- low-density amorphous InGaZnO4 (5.24 g/cm³), In atom (neighbours O at 2.08, 2.08, 2.23, 2.40 and 2.47 Å; nearest metal Zn at 2.98 Å; 3.77 Å from the defect) at an O vacancy holding one H (charge 0; as H on metal; the missing O was bonded to 2 Ga and 1 Zn; nearest metals Ga at 1.7 Å, Ga at 1.8 Å, Zn at 3.1 Å, Zn at 3.4 Å and In at 3.8 Å): LAK on r²SCAN geometries (remark: a learned potential made the glass; this form is never the stable one in HSE06) integrated s spin density within the atom's PAW sphere 0.029 electrons, l = 1 projected spin population in the atom's PAW augmentation sphere 0.031 electrons, spin-up minus spin-down d occupation in the atom's PAW sphere 0.009 electrons
- α-cristobalite SiO2(101) with 4.9 F per nm², etch step (*O)SiF3 + HF(g) → *OH + SiF4(g) (HF breaking the last Si-O back bond; once the site has reacted with 2 HF), 1.63 nm² cell: r²SCAN+rVV10 (remark: not checked against measurements) ΔE_ads prior to reaction (< 0 when bound) -0.44 eV, reaction energy ΔEr (free reactants → free products) -0.08 eV, energy of the separated products relative to the separated reactants for the best site found -0.18 eV, ΔE_rxn from isolated reactants to adsorbed products (before desorption) -0.50 eV, E_des of the gaseous product 0.42 eV